DFT results

With PBE+U, we obtain for Co1 O4 Ti1 Tl1 in Pnma a net magnetic moment μ of 0.00 Bohr magnetons per atom.

With DFT-PBE, we obtain for simple cubic arsenic a D(E) averaged from about 0.2 eV below to about 0.2 eV above E_F of 0.420 states/eV per atom and a mean magnitude of the group velocity on the Fermi surface of 16.33 10⁵ m/s.